First-principles data

chlorinated m-HfO2(-111) with 9.2 Cl/nm², reaction Hf(OH)2* + 2 Cl* → Hf vacancy + HfCl2(OH)2(g) at a top Hf atom (originally bonded to 4 O and 3 Cl), 1.31 nm² cell by RPBE//r2SCAN+rVV10 (remark: not checked against measurements; a state may be metastable; includes the strain of a crowded layer; may include a rearrangement of the surface) -> desorption energy of the etch product 0.07 eV
clean, dimerized Si0.5Ge0.5(100) with p(2x2) dimer buckling, N atom (in C2H6N; bonded to 2 C, and to Si of the surface) of reacted Sn(NMe2)4 (split into C6H18N3Sn (on Ge and Si) and C2H6N (on Si)), coverage 0.82 per nm² by HSE06 ΔSCF on r2SCAN+rVV10 geometries (remark: its lab check passed, but had no case like this; one random arrangement of the alloy; other products may be lower) -> core-level N 1s binding energy (from the vacuum level of the adsorbate-free surface, calibrated to one measured line) 403.17 eV